Computed values

1. BaHgSb$_2$ (space group No. 129): PBEsol (remark: doubtful) density of states within about 0.2 eV of the Fermi energy 0.216 states/eV per atom